First-principles data

According to optB86b-vdW, a neutral Mg vacancy (13-fold site) in Mg6CuGa2 in P-62m (27-atom cell) has a D(E) averaged from about 0.4 eV below to about 0.4 eV above EF of 0.362 states/eV per atom.
According to DFT (LDA), Cu3Au-type Pt3Sn has a D(E) averaged from about 0.4 eV below to about 0.4 eV above EF of 0.336 states/eV per atom.
According to rMS-RPBEl, Co3Cu4 in R-3m has a D(E) averaged from about 0.4 eV below to about 0.4 eV above EF of 0.582 states/eV per atom, an electron spin polarization in an energy window around EF of -47.67 % and a largest local magnetic moment (spin contribution) of 1.812 μ_B.
At the MN15-L level, LaCuO3 in R-3c, No. 167 shows a D(E) averaged from about 0.4 eV below to about 0.4 eV above EF of 0.229 states/eV per atom.
According to DFT-r2SCAN, a neutral Nb vacancy (site 5 of 5) in Nb11W in Immm (36-atom cell) has a D(E) averaged from about 0.4 eV below to about 0.4 eV above EF of 1.220 states/eV per atom.
At the DFT-PBEsol level, the neutral Ti(Nb) defect (site 2 of 2) in Nb2TiMoC4 in I-4m2, No. 119 (32-site supercell) shows a D(E) averaged from about 0.4 eV below to about 0.4 eV above EF of 0.405 states/eV per atom.
According to r²SCAN+rVV10, YHfNi2Al4 in Amm2, No. 38 has a D(E) averaged from about 0.4 eV below to about 0.4 eV above EF of 0.309 states/eV per atom.
At the DFT-r2SCAN level, the Sb(Bi) defect in PtAgBi2 in P-3m1, No. 164 (1-in-18 replacement) shows a D(E) averaged from about 0.4 eV below to about 0.4 eV above EF of 0.355 states/eV per atom.
According to DFT-HSE06, the Na(Mo) defect in gamma-molybdenum monocarbide in P-6m2, No. 187 (1-in-18 replacement) has a D(E) averaged from about 0.4 eV below to about 0.4 eV above EF of 0.209 states/eV per atom.
At the DFT-HSE06 level, TiNbW4N6 in Pmm2, No. 25 shows a D(E) averaged from about 0.4 eV below to about 0.4 eV above EF of 0.355 states/eV per atom.
According to DFT-HSE06, Y4Hf3 in I4/mmm, No. 139 has a D(E) averaged from about 0.4 eV below to about 0.4 eV above EF of 1.057 states/eV per atom.
At the mTASK level, the neutral v(Nb) defect (next to 4 C and 2 N) in Ti3Nb2CN4 in I4mm, No. 107 (50-site supercell) shows a D(E) averaged from about 0.4 eV below to about 0.4 eV above EF of 0.295 states/eV per atom.
According to HSEsol, Ti3Ta2Ge3 in P6_3/mcm, No. 193 has a D(E) averaged from about 0.4 eV below to about 0.4 eV above EF of 0.520 states/eV per atom.
At the DFT-PBEsol level, the Ta(W) defect in WMn2Si in Fm-3m, No. 225 (1-in-8 replacement) shows a D(E) averaged from about 0.4 eV below to about 0.4 eV above EF of 0.574 states/eV per atom.
According to DFT-r2SCAN, a neutral O interstitial in Pd2AuSn in P4/mmm (32-atom cell) has a D(E) averaged from about 0.4 eV below to about 0.4 eV above EF of 0.387 states/eV per atom.
According to DFT-PBEsol, the neutral v(Nb) defect (site 5 of 5) in Nb14ZnSn in P4/mmm, No. 123 (32-site supercell) has a D(E) averaged from about 0.4 eV below to about 0.4 eV above EF of 1.033 states/eV per atom.
At the DFT-HSE06 level, the Mo(La) defect in T′-lanthanum copper oxide (1-in-10 replacement) shows a D(E) averaged from about 0.4 eV below to about 0.4 eV above EF of 0.047 states/eV per atom, an electron spin polarization in an energy window around EF of -92.01 % and a total spin moment per cell of 2 μ_B.
At the HSEsol level, Pd3NiGe4 in Pm, No. 6 shows a D(E) averaged from about 0.4 eV below to about 0.4 eV above EF of 0.236 states/eV per atom.
According to DFT (LDA), Nb2AlSb3 in P-4m2, No. 115 has a D(E) averaged from about 0.4 eV below to about 0.4 eV above EF of 0.304 states/eV per atom.
At the DFT (LDA) level, the Hf(Nb) defect (next to 3 C and 3 N) in Zr3Nb2CN4 in Cm, No. 8 (1-in-6 replacement) shows a D(E) averaged from about 0.4 eV below to about 0.4 eV above EF of 0.348 states/eV per atom.
At the WC level, PdSeS in P213 shows a D(E) averaged from about 0.4 eV below to about 0.4 eV above EF of 0.595 states/eV per atom.
At the DFT-r2SCAN level, Hf3AuN in R-3m, No. 166 shows a D(E) averaged from about 0.4 eV below to about 0.4 eV above EF of 0.519 states/eV per atom.
According to DFT-HSE06, the Zr(Ti) defect in MgTi3N in R-3m, No. 166 (1-in-21 replacement) has a D(E) averaged from about 0.4 eV below to about 0.4 eV above EF of 0.490 states/eV per atom.
At the AM05 level, the neutral v(Au) defect in Ta3Au2 in I4/mmm, No. 139 (25-site supercell) shows a D(E) averaged from about 0.4 eV below to about 0.4 eV above EF of 0.616 states/eV per atom.